DFT results

| formula | case | theory | remark | result |
|---|---|---|---|---|
| α-cristobalite SiO₂(101) at a single-silanol coverage of 4.9 groups/nm² | etch step (*O)3Si(NH2) + HCl(g) → (*O)3SiCl + NH3(g) (HCl replacing NH2), supercell cross-section 1.63 nm² | r²SCAN+rVV10 | a proton is already shared or passed in the adsorbed state | zero-point contribution to the adsorption energy of the reactant 0.16 eV |
| monoclinic ZrO₂ (001) surface without adsorbates | etch step *ZrCl + HCl(g) → *ZrCl-Cl + H (on 1 O), where Cl is shared with Zr (HCl splitting its H-Cl bond; once the site has reacted with 1 HCl), supercell cross-section 1.07 nm² | r²SCAN+rVV10 | the surface is metastable, as it has a lower form | zero-point contribution to the adsorption energy of the reactant 0.05 eV; ZPE correction to the reaction energy (separated reactants → product) 0.14 eV |
| hydroxylated wurtzite ZnO(0001) (5.6 bridging OH nm⁻²) | reaction OH* + H2O2 → OOH* + H2O (surface group's replacement), periodic surface cell, 1.08 nm² | r²SCAN+rVV10 | the polar slab has an unscreened field | ZPE contribution to the adsorption energy of the precursor state before reaction 0.01 eV |